Computed values

DFT-PBE gives a (110) surface slab of HgTe (about 7 Å thick, with Se for the outermost Te) a valence band maximum below the vacuum level of 5.4 eV.

r2SCAN+D3(BJ)-ATM predicts that the TaLaO4 (010) surface (P2/c) (17.0 Å film) has a valence band maximum below the vacuum level of 7.0 eV.

MS2 gives a free-standing 2D crystal of ordered AlTe0.5Se0.5 (remark: doubtful) a valence band maximum below the vacuum level of 5.4 eV.

DFT (r2SCAN) predicts that a (001) film of InCl (about 9 Å thick, with Au for the outermost In) has a valence band maximum below the vacuum level of 6.6 eV.

Experimentally, SnO2 (P42/mnm) has an ionisation energy of 8.6 eV. RPBE predicts that the rutile SnO2 (110) surface (6.8 Å film) has a valence band maximum below the vacuum level of 7.6 eV.

DFT-PBE gives the ordered Si0.5Ge0.5 (010) surface (Ama2) (16.6 Å film, hydrogen-capped) a valence band maximum below the vacuum level of 4.6 eV.

DFT-PBE gives a free-standing 2D crystal of ZrSeS a valence band maximum below the vacuum level of 5.8 eV.

DFT (r2SCAN) predicts that the ordered Cd0.5Hg0.5Te (110) surface (Pmc21) (11.9 Å film) has a valence band maximum below the vacuum level of 5.3 eV.